With optB88-vdW, we obtain for Mg3Cd2S3Se2 (Imm2, no. 44) (under biaxial strain of -0.8% in the (010) plane) a mean electron effective mass of 0.19 m_e.

With DFT-LDA, we obtain for NaHTe (P2_1/m, no. 11) a mean electron effective mass of 0.44 m_e.

With r2SCAN meta-GGA, we obtain for Ba3SnS4 (Pmm2) a mean electron effective mass of 0.69 m_e.

With r2SCAN meta-GGA, we obtain for BiS2 (C2/m, no. 12) (4 GPa) a mean electron effective mass of 0.35 m_e.

Calculations on Mg2HfGeO6 (R3) (+1.2% uniaxial strain along [0001]) with WC yield a mean electron effective mass of 0.44 m_e.

With r2SCAN meta-GGA, we obtain for CdCaBaSb2 (Cmc2_1, no. 36) a mean electron effective mass of 0.29 m_e.

With r2SCAN meta-GGA, we obtain for HgK4P2 (R-3m, no. 166) ((11-20) in-plane biaxial strain of +1%, no out-of-plane cell relaxation) a mean electron effective mass of 0.31 m_e.

With optB88-vdW, we obtain for sulvanite NbCu3S4 (P-43m, no. 215) a mean electron effective mass of 1.22 m_e.

Calculations on Al3Ga3InP7 (R3m, no. 160) with r2SCAN meta-GGA yield a mean electron effective mass of 0.39 m_e.

Calculations on La2Cs2TeSe3 (P3m1, no. 156) ((11-20) in-plane biaxial strain of +3%, no out-of-plane cell relaxation) with DFT (PBEsol) (remark: doubtful) yield a mean electron effective mass of 0.60 m_e.

With DFT (PBEsol), we obtain for Cu2SrO2 (I4_1/amd, no. 141) ((100) in-plane biaxial strain of +3%, no out-of-plane cell relaxation) a mean electron effective mass of 1.40 m_e.

Calculations on coesite (SiO2) (-2.4% strain along the [001] axis, no transverse cell relaxation) with DFT (PBEsol) yield a mean electron effective mass of 0.47 m_e. When SiO2 (amorphous) is measured, the electron mass is 0.5 m_e (film, tunnelling effective mass, thermally grown thin oxide, Fowler-Nordheim tunnelling).

Calculations on wurtzstannite CdCu2GeS4 with HLE17 yield a mean electron effective mass of 0.23 m_e.

Calculations on Na2CsCl3 (P-3m1, no. 164) with r2SCAN meta-GGA yield a mean electron effective mass of 0.47 m_e.

With HSE06 hybrid DFT, we obtain for layered NbLiO2 a mean electron effective mass of 1.64 m_e.

Calculations on 2H-WSe2 (P6_3/mmc, no. 194) (applied [1-100]–[11-20] shear of +2.25%) with mTASK (remark: doubtful) yield a mean electron effective mass of 0.55 m_e.